SnSi6C7 (R3m, rhombohedral), (0001) in-plane biaxial strain of +3% | DFT-r2SCAN | calculated band gap 1.30 eV
ordered Hf0.5Zr0.5O2 (P21/m, monoclinic) | HSE06@PBE | calculated band gap 6.24 eV
B3 beryllium selenide, -3.6% [111] uniaxial strain | DFT-HSE06 | calculated band gap 3.15 eV [expt.: unstrained BeSe (F-43m): band gap 4.2 eV]
cubic HfO2 (Fm-3m) | DFT-PBEsol | calculated band gap 3.78 eV [expt.: HfO2 (phase not stated): band gap 5.9 eV]
TaNb2VO10 (Amm2, orthorhombic) | DFT-HSE06 | calculated band gap 3.21 eV
ordered CdS0.5Se0.5 (P3m1, trigonal), P3m1 ordering, 50% unlike pairs | DFT-PBEsol | calculated band gap 0.67 eV
hexagonal close-packed titanium | DFT-r2SCAN | calculated band gap 0.00 eV [expt.: band gap 0 eV (a metal, no gap)]
thortveitite (scandium pyrosilicate), (001) in-plane biaxial strain of +2% | DFT-PBE | calculated band gap 4.18 eV